First-principles data

Compound  Space group  Case  Method  Remark  Result
Pd2InF8 (palladium indium fluoride)  C2/m, #12  O-for-F substitution (O_F) (site 3 of 3), on 1 of 24 sublattice sites  r²SCAN  doubtful: the average over energy may be far from the value at the Fermi level itself, and can even change the other way  near-Fermi-level density of states (DOS, window half-width ≈ 0.4 eV) 0.277 states/eV per atom
intermetallic Sr5CaZn6 (100)  Cmmm, #65  film thickness 8.0 Å  HSE  -  vacuum work function 2.7 eV
NbV2C2 (niobium vanadium carbide)  R-3m, #166  -  HSE  doubtful: it includes the strain energy of another functional's geometry  E_form -0.6 eV/atom
D019 Ti3Al  -  Sb-for-Ti substitution (Sb_Ti), on 1 of 18 sublattice sites  r²SCAN  -  ΔE_sub -0.1 eV
TaCrGaC (tantalum chromium gallium carbide)  P-6m2, #187  neutral antisite Ga on the Cr sublattice (Ga_Cr), 32-atom supercell  GGA-PBEsol  doubtful  net spin magnetization integrated over the cell 1.266 μB
intermetallic SrMg2PtGa  -  (100) slab, film thickness ~9 Å  GGA-PBEsol  -  near-Fermi-level density of states (DOS, window half-width ≈ 0.2 eV) 0.548 states/eV per atom
intermetallic Ru6CuIr2Co6  Cm, #8  -  GGA-PBEsol  not the ground state  E_form 0.2 eV/atom
B19 TiPt (110)  -  film thickness 8.2 Å  HSE  doubtful: it includes the strain energy of another functional's geometry  surface energy γ 2.1 J/m^2
intermetallic Fe3Co3Ga2  Pmmm, #47  neutral antisite Ga on the Fe sublattice (Ga_Fe) (next to 6 Co and 2 Fe), 32-atom supercell  r²SCAN  -  average displacement of first-nearest-neighbor atoms away from the defect site 0.022 Å; largest displacement magnitude among host-lattice atoms 0.044 Å
intermetallic TaRu2Pt  P4/mmm, #123  neutral Pt monovacancy (V_Pt), 32-atom cell, chemical potentials of the pure elements  r2SCAN+SOC  doubtful: it includes the strain energy of another functional's geometry  energy of formation 4.1 eV
intermetallic YbCu2  P63/mmc, #194  neutral Yb monovacancy (V_Yb), supercell of 36 atoms, under ytterbium-rich conditions  GGA-PBEsol  -  energy of formation 1.4 eV
intermetallic ScFe8Al3  P3m1, #156  neutral antisite Sc on the Al sublattice (Sc_Al) (next to 3 Al, 12 Fe and 1 Sc), 36-atom cell, chemical potentials of the pure elements  GGA-PBEsol  -  energy of formation -0.4 eV
RuSn  Pm-3m  neutral Ru vacancy, 32-atom cell, Sn-rich  revTPSS  doubtful: it includes the strain energy of another functional's geometry  energy of formation 0.3 eV
intermetallic PtZn3  I4/mmm, #139  Ag-for-Pt substitution (Ag_Pt), on 1 of 9 sublattice sites  GGA-PBEsol  -  near-Fermi-level density of states (DOS, window half-width ≈ 0.4 eV) 0.215 states/eV per atom
KRb2Ag3O6 (potassium rubidium silver oxide)  P2/m, #10  -  GGA-PBEsol  doubtful  orientationally averaged effective hole mass (harmonic average) 1.589 m_e
Nb7Fe6 mu phase (10-11)  -  film thickness 8.4 Å  r²SCAN  -  magnetic moment 1.1 μB/atom
orthorhombic LuGaO3 (100)  -  film thickness 5.5 Å  r²SCAN  -  ionization potential 6.1 eV
intermetallic Pd4Au3Sn (100)  I4/mmm, #139  film thickness 8.4 Å  GGA-PBEsol  doubtful  near-Fermi-level density of states (DOS, window half-width ≈ 0.2 eV) 0.373 states/eV per atom
Sc6N5 (scandium nitride)  C2/m, #12  neutral N monovacancy (V_N) (site 2 of 3), 33-atom supercell  HSE  -  near-Fermi-level density of states (DOS, window half-width ≈ 0.4 eV) 0.220 states/eV per atom
W5Mo4  -  (100) film, about 9 Å thick  r²SCAN  -  calculated band-gap energy 0.0 eV
Y4Al4O11 (yttrium aluminum oxide)  Pm, #6  neutral native Al interstitial (Al_i), 38-atom cell, chemical potentials of the pure elements  r2SCAN+D3(BJ)  -  energy of formation 7.8 eV
intermetallic LaPt3Al2 (110)  Cmcm, #63  film thickness 12.7 Å  GGA-PBEsol  -  calculated band-gap energy 0.0 eV
Hf2Ta2V3C7  R3m  -  r²SCAN  -  near-Fermi-level density of states (DOS, window half-width ≈ 0.4 eV) 0.357 states/eV per atom
Sr3TiO5 (strontium titanium oxide)  I4/mcm, #140  Na-for-Sr substitution (Na_Sr) (10-fold site), on 1 of 12 sublattice sites  GGA-PBEsol  -  ΔE_sub 3.9 eV